| formula | space group | functional | result |
|---|---|---|---|
| Ni₂PdS₄ | Fd3̄m | DFT (r2SCAN) | nickel 3d occupation number per atom 8.5; mean energy of the filled nickel 3d states measured from the Fermi level -3.10 eV; palladium 4d occupation number per atom 8.9; mean energy of the filled palladium 4d states measured from the Fermi level -3.34 eV; sulfur 3p occupation number per atom 4.5; mean energy of the filled sulfur 3p states measured from the Fermi level -4.58 eV |
| Cs₂Mn(SeO₄)₂·6H₂O | P2₁/c | r2SCAN+U | selenium 4p occupation number per atom 1.4; occupied Se 4p band center relative to the valence band maximum -6.33 eV; oxygen 2p occupation number per atom 5.0; occupied O 2p band center relative to the valence band maximum -4.03 eV |
| C₄H₃BrClN₃ | P2₁/c | r2SCAN+rVV10 | bromine 4p occupation number per atom 5.0; occupied Br 4p band center relative to the valence band maximum -2.61 eV; chlorine 3p occupation number per atom 5.1; occupied Cl 3p band center relative to the valence band maximum -3.46 eV |
| SrPd₂Ag₁₀ | Fmmm | DFT (r2SCAN) | palladium 4d occupation number per atom 9.5; mean energy of the filled palladium 4d states measured from the Fermi level -2.37 eV; silver 4d occupation number per atom 9.9; mean energy of the filled silver 4d states measured from the Fermi level -4.71 eV |
| Fr2SeF6 | P-3m1 | DFT (r2SCAN) | selenium 4p occupation number per atom 1.7; occupied Se 4p band center relative to the valence band maximum -6.22 eV; fluorine 2p occupation number per atom 5.5; occupied F 2p band center relative to the valence band maximum -3.12 eV |
| Ba₆IrAu | C2/m | r2SCAN+rVV10 | barium 5p occupation number per atom 6.0; mean energy of the filled barium 5p states measured from the Fermi level -14.28 eV; iridium 5d occupation number per atom 8.9; mean energy of the filled iridium 5d states measured from the Fermi level -2.05 eV; gold 5d occupation number per atom 9.8; mean energy of the filled gold 5d states measured from the Fermi level -4.82 eV |
| Y₂Ir₃Ge₅ | Ibam | DFT (r2SCAN) | yttrium 4d occupation number per atom 2.1; mean energy of the filled yttrium 4d states measured from the Fermi level -2.90 eV; iridium 5d occupation number per atom 8.1; mean energy of the filled iridium 5d states measured from the Fermi level -3.36 eV; germanium 4s occupation number per atom 1.4; mean energy of the filled germanium 4s states measured from the Fermi level -9.41 eV |
| K₆H₂I₃Cl | C2/m | r2SCAN+rVV10 | potassium 3p occupation number per atom 6.0; occupied K 3p band center relative to the valence band maximum -12.97 eV; hydrogen 1s occupation number per atom 1.6; occupied H 1s band center relative to the valence band maximum -0.14 eV; iodine 5p occupation number per atom 5.7; occupied I 5p band center relative to the valence band maximum -1.24 eV |
| Hg₃SbI₃ | Pm | r2SCAN+rVV10 | mercury 5d occupation number per atom 9.9; occupied Hg 5d band center relative to the valence band maximum -6.64 eV; antimony 5s occupation number per atom 1.8; occupied Sb 5s band center relative to the valence band maximum -9.20 eV; antimony 5p occupation number per atom 3.8; occupied Sb 5p band center relative to the valence band maximum -2.39 eV |
| YTaRh₂Sb₂ | Pmn2₁ | DFT (r2SCAN) | antimony 5s occupation number per atom 1.5; occupied Sb 5s band center relative to the valence band maximum -10.06 eV; antimony 5p occupation number per atom 3.6; occupied Sb 5p band center relative to the valence band maximum -3.37 eV |
| VMnSb | F4̄3m | DFT (r2SCAN) | antimony 5p occupation number per atom 4.0; mean energy of the filled antimony 5p states measured from the Fermi level -3.66 eV |
| Y₃Pd₂Ga₃Ge | P6̄2m | DFT (r2SCAN) | gallium 4p occupation number per atom 2.2; mean energy of the filled gallium 4p states measured from the Fermi level -2.89 eV; germanium 4s occupation number per atom 1.3; mean energy of the filled germanium 4s states measured from the Fermi level -8.96 eV; germanium 4p occupation number per atom 2.7; mean energy of the filled germanium 4p states measured from the Fermi level -3.77 eV |